Computed values

## TaWC2 [P-6m2, hexagonal]
r2SCAN results
cell volume per atom: 11 Å^3/atom

## P42/mnm SnO2(100) on P-421m BaS3(001)
r2SCAN+rVV10 with HSE06 band edges results
band offset VBM(SnO2) − VBM(BaS3): -1.88 eV
band offset CBM(SnO2) − CBM(BaS3): -1.48 eV

## V5B6 [Pmma, orthorhombic]
r2SCAN results
density ρ: 5.59 g/cc
signed distance to the hull of all other phases (positive above): 9 meV/atom
cohesive energy of the solid: 6.39 eV per atom
DOS at EF: 0.33 per eV per atom

## C2/m Ni3Sn4(001) on Pm-3m BaZrO3(100), fit 2
r2SCAN+rVV10 with HSE06 band edges results
remark: this method failed a lab check: a barrier's change between two metals on one substrate
electron barrier height: 1.19 eV
hole barrier height: 3.49 eV

## Fm-3m KCl(100) on Pn-3m Cu2O(111), fit 2
r2SCAN+rVV10 results
W_sep: 0.638 J m-2
minimum interfacial distance: 2.23 angstrom
interfacial dipole shift: -2.19 eV

## Ru(10-10) on a BaF2(110) substrate
r2SCAN+rVV10 results
remark: this method failed a lab check: work of separation
W_sep: 0.915 J m-2

## In(110) on a Cu3TaS4(100) substrate
r2SCAN+rVV10 results
minimum interfacial distance: 2.70 angstrom

## Fm-3m Au(111) on R-3c InF3(01-12), fit 2
r2SCAN+rVV10 with HSE06 band edges results
remark: this method failed a lab check: a barrier's change between two metals on one substrate
electron barrier height: 1.58 eV
hole barrier height: 4.85 eV

## Al2Si3C4O [Cmc2_1, orthorhombic]
HSE06 results
calculated energy gap: 3.4 eV

## Ge1−xSnx (x = 0.125)/Si1−xGex (x = 0.5625) on Ge0.875Sn0.125(001)
HSE06 with spin–orbit coupling results
band offset CBM(Si0.4375Ge0.5625) − CBM(Ge0.875Sn0.125): -0.130 eV
band offset VBM(Ge0.875Sn0.125) − VBM(Si0.4375Ge0.5625): 0.231 eV
calculated energy gap of Ge0.875Sn0.125: 0.268 eV
calculated energy gap of Si0.4375Ge0.5625: 0.369 eV

## Hf5Si3(0001) on an AlN(10-10) substrate, lattice match 2
r2SCAN+rVV10 results
remark: this method failed a lab check: work of separation
W_sep: 2.55 J m-2

## Bi3Se4(0001) on a HfSe2(0001) substrate
r2SCAN+rVV10 results
remark: this method failed a lab check: work of separation
W_sep: 0.234 J m-2

## perovskite CaSnO3(100) on a Bi2S3(100) substrate
r2SCAN+rVV10 results
W_sep: 0.792 J m-2
minimum interfacial distance: 2.29 angstrom
interfacial dipole shift: 0.183 eV

## TiO2(100) (P4_2/mnm) on an YNbO4(010) substrate
r2SCAN+rVV10 results
W_sep: 0.681 J m-2
minimum interfacial distance: 1.94 angstrom
interfacial dipole shift: 0.419 eV

## cubic CuI(110) on a ZnTe(110) substrate
r2SCAN+rVV10 results
W_sep: 0.691 J m-2
minimum interfacial distance: 2.52 angstrom
interfacial dipole shift: 0.00850 eV

## NaYS2(10-11) on Bi2O2Se(101)
r2SCAN+rVV10 with HSE06 band edges results
band offset VBM(NaYS2) − VBM(Bi2O2Se): -1.05 eV
band offset CBM(NaYS2) − CBM(Bi2O2Se): 1.19 eV